Calculated properties

GGA-PBEsol run on Zr₃C₂N (P6₃22) finished: average volume per atom = 12.4 Å^3/atom
GGA-PBE run on L12 FeNi₃, (111) facet, film thickness 8.2 Å finished: E_vac − EF = 5.01 eV
SevenNet-l3i5 (machine-learned potential) run on Sb₂AsPO₁₀ (C2) finished: polycrystalline shear wave velocity = 3.071 km s⁻¹, ΘD (elastic) = 428.2 K
PBE0 run on Bi₂Sb₄Se₂Te₇ (P1), neutral Vac_Sb center (site 3 of 4), 30-atom supercell (remark: doubtful) finished: calculated widest band gap in the vicinity of the Fermi level = 0.748 eV, net μ_spin per cell = 1 μB
LDA run on NbWS4 (P-6m2), neutral S vacancy (next to 3 Nb), 24-atom cell finished: density of states within about 0.4 eV of the Fermi energy = 0.284 states/eV per atom
PET-MAD-S 1.6 (machine-learned potential) run on SnGe₄C (P3m1) (remark: without LO-TO splitting) finished: maximum zone-center phonon frequency (no LO-TO splitting) = 623 cm⁻¹
GGA-PBEsol run on Hf2Ge (I4/mcm) finished: cell parameter a = 6.544 Å, c-axis length = 5.249 Å, density ρ = 12.70 g cm⁻³, average nearest-neighbor distance = 2.742 Å, mean interatomic distance between germanium and its 10 nearest neighbouring atoms = 2.766 Å; vs experiment: a = 6.58, c = 5.37 Å (CuAl2 type)
GGA-PBEsol run on Cd₂BaCTe (P3m1), (112̄0) facet, film thickness 8.8 Å (remark: doubtful: it includes the strain energy of another functional's geometry) finished: surface energy σ = 0.39 J/m²